Simulation summary

When FePt$_3$Ni$_3$ (space group R3m) is calculated with EAM (force field), the lowest Γ-point phonon frequency excluding acoustic modes (imaginary reported as negative) is 34.57 cm⁻¹.